- zinc-blende gallium antimonide [F$\bar{4}$3m]: DFT (PBE) empirical-model Hv 4.419 GPa, longitudinal sound velocity v$_{l}$ (polycrystalline) 4.002 km s⁻¹, polycrystalline transverse sound velocity 2.347 km s⁻¹, elastic-constant Debye temperature T$_{D}$ 249.5 K [measured: Knoop hardness 448 kgf/mm² (single crystal), longitudinal speed of sound 4.26 km/s (298 K), transverse speed of sound 2.52 km/s, Debye temperature 270 K (ZnS type)]
- cubic ordered Si$_{0.875}$Ge$_{0.125}$ [P$\bar{4}$3m]: GFN1-xTB (tight binding) empirical-model Hv 6.698 GPa, longitudinal sound velocity v$_{l}$ (polycrystalline) 7.501 km s⁻¹, polycrystalline transverse sound velocity 4.205 km s⁻¹, elastic-constant Debye temperature T$_{D}$ 495.2 K
- cubic ordered GaSb$_{0.25}$As$_{0.75}$ [P$\bar{4}$3m]: MACE-MPA-0 (machine-learned potential) empirical-model Hv 4.177 GPa, longitudinal sound velocity v$_{l}$ (polycrystalline) 4.190 km s⁻¹, polycrystalline transverse sound velocity 2.315 km s⁻¹, elastic-constant Debye temperature T$_{D}$ 262.1 K
- cubic indium phosphide [F$\bar{4}$3m]: PET-OMat-S+D3(BJ) (machine-learned potential) empirical-model Hv 4.536 GPa, longitudinal sound velocity v$_{l}$ (polycrystalline) 4.686 km s⁻¹, polycrystalline transverse sound velocity 2.519 km s⁻¹, elastic-constant Debye temperature T$_{D}$ 284.2 K [measured: microindentation hardness 4.1 GPa, longitudinal speed of sound 4.99 km/s, transverse speed of sound 3.08 km/s, Debye temperature 420 K (cubic, 300 K)]
- cubic Sn$_{4}$GeC$_{3}$ [P$\bar{4}$3m]: PET-MAD-S 1.6 (machine-learned potential) empirical-model Hv 7.818 GPa, longitudinal sound velocity v$_{l}$ (polycrystalline) 5.130 km s⁻¹, polycrystalline transverse sound velocity 2.836 km s⁻¹, elastic-constant Debye temperature T$_{D}$ 353.7 K
- Ge5C3 [P-43m]: DFT-LDA empirical-model Hv 17.17 GPa, longitudinal sound velocity v$_{l}$ (polycrystalline) 7.024 km s⁻¹, polycrystalline transverse sound velocity 4.337 km s⁻¹, elastic-constant Debye temperature T$_{D}$ 595.1 K
- cubic indium nitride: MACE-MPA-0 (machine-learned potential) empirical-model Hv 7.080 GPa, longitudinal sound velocity v$_{l}$ (polycrystalline) 5.138 km s⁻¹, polycrystalline transverse sound velocity 2.666 km s⁻¹, elastic-constant Debye temperature T$_{D}$ 351.0 K [measured: InN (P63mc): Vickers hardness 11.2 GPa, Debye temperature 660 K (calorimetric, fit over narrow temperature range, heat capacity Debye fit)]
- luzonite-type In$_{0.75}$Ga$_{0.25}$As [P$\bar{4}$3m]: DFT (PBEsol) empirical-model Hv 4.277 GPa, longitudinal sound velocity v$_{l}$ (polycrystalline) 4.168 km s⁻¹, polycrystalline transverse sound velocity 2.263 km s⁻¹, elastic-constant Debye temperature T$_{D}$ 251.2 K